GGA-PBEsol predicts that hexagonal Al2 Hf1 Ti1 Zn4 (P-6m2) has a bulk elastic modulus of 109 GPa. PET-OMat-S (machine-learned potential) gives tetragonal C2 Hf3 N2 Ti1 (P4/mmm) a bulk elastic modulus of 246 GPa. HSE06 hybrid DFT predicts that CuYGe (P63mc) has a bulk elastic modulus of 86 GPa. PET-OMat-S (machine-learned potential) gives hexagonal Li2 P1 Sb1 Sr2 (P-6m2) a bulk elastic modulus of 37 GPa. GGA-PBEsol gives orthorhombic Ag1 S1 Se1 Tl1 (I212121) a bulk elastic modulus of 53 GPa. PET-MAD-S 1.6+D3(BJ) (machine-learned potential) gives tetragonal B5 N4 P1 (I-4) a bulk elastic modulus of 291 GPa. GGA-PBEsol gives tetragonal Nb1 Ni2 Si2 (P4/mbm) a bulk elastic modulus of 208 GPa. MACE-MPA-0 (machine-learned potential) predicts that InSb2O4Br (P4/mmm) has a bulk elastic modulus of 70 GPa. PET-OMat-S+D3(BJ) (machine-learned potential) predicts that monoclinic As1 S1 Sb1 Se2 (C2/m) has a bulk elastic modulus of 37 GPa. HSEsol predicts that triclinic Ag1 Bi1 O8 W2 (P-1) has a bulk elastic modulus of 94 GPa. PET-OMAD-S (machine-learned potential) gives tetragonal Ag1 Ga1 Ge1 S4 (I-4) a bulk elastic modulus of 39 GPa. HSE06 hybrid DFT gives hexagonal Pd1 Si1 Ti1 (P63mc) a bulk elastic modulus of 164 GPa. HSE06 hybrid DFT predicts that tetragonal Ag1 C2 Cu2 Li1 Y4 (I4/mmm) has a bulk elastic modulus of 84 GPa. GGA-PBEsol predicts that cubic C1 Hf1 N3 Zr3 (Pm-3m) has a bulk elastic modulus of 266 GPa. GGA-PBEsol predicts that orthorhombic Cr1 Ir5 (Cmmm) has a bulk elastic modulus of 362 GPa. MACE-MPA-0 (machine-learned potential) gives tetragonal Cu1 Ni2 Sc3 (P4/mmm) a bulk elastic modulus of 99 GPa. MACE-MPA-0 (machine-learned potential) predicts that trigonal Cu2 Mg1 Pd3 (P-3m1) has a bulk elastic modulus of 122 GPa. GGA-PBEsol predicts that orthorhombic Bi1 Ga2 O8 Sb1 (Cmmm) has a bulk elastic modulus of 180 GPa. GGA-PBEsol predicts that hexagonal C2 Nb4 Sn1 Zn1 (P-6m2) has a bulk elastic modulus of 173 GPa. GGA-PBEsol predicts that trigonal Cd2 K1 Rb1 Sb2 (P-3m1) has a bulk elastic modulus of 24 GPa. PET-OMat-S (machine-learned potential) gives triclinic As1 B5 Bi1 P2 Sb1 (P1) a bulk elastic modulus of 119 GPa. PET-OMat-S (machine-learned potential) predicts that TiRh4Zn2Mg (P4/mmm) has a bulk elastic modulus of 160 GPa. GGA-PBEsol predicts that tetragonal Br1 F4 Li1 (I-4) has a bulk elastic modulus of 8 GPa. GGA-PBEsol gives tetragonal Ga1 La1 Mn1 (P4/nmm) (remark: not the ground state) a bulk elastic modulus of 62 GPa.